Calculated properties

| Compound | System | Theory | Remark | Infrared intensity (per cell, field normal to the surface) [km/mol] |
|---|---|---|---|---|
| α-cristobalite SiO2(101) with a single-silanol density of 4.9 nm⁻² | band of the O-H stretch of weakly hydrogen-bonded OH bonded to Si (the lower in wavenumber of 2 such; 3 modes per cell) at the reacting site before the step O-H* + Hf(OiPr)4 → O-Hf(OiPr)3* + iPrOH, cell area 1.6 nm² | r2SCAN+rVV10 | not checked against measurements | 53 |
| (001) face of silicon (2×1 structure, rest of the surface covered with H) | band of the rock of SiH3 bonded to Si (mixed with the motion of the slab's own bonds; Si-Cl stretch of Cl bonded to Si; 2 modes per cell) at the reacting site after the step SiH3Cl(g) → SiH3* + Cl* (at the two atoms of one dimer (bare Si and bare Si)), cell area 2.4 nm² | rev-vdW-DF2 | not checked against measurements; the product may have lower forms | 8.7 |